amorphous InGaZnO4 (cooled at 270 K/ps), Zn atom (bonded to 4 O; 3.80 Å from the defect) at an O vacancy holding one H (charge -1; as H on metal; the missing O was bonded to 2 In and 1 Ga; nearest metals Zn at 1.7 Å, In at 2.0 Å, In at 2.5 Å, Zn at 3.0 Å and Ga at 3.5 Å); LAK on r²SCAN geometries (remark: such values missed their lab check; a learned potential made the glass; it may ionize in a larger cell; metals trap two of the electrons, and in HSE06 such forms are almost never as stable as charge +1); ⁶⁷Zn NQCC (C_Q) -13.1 MHz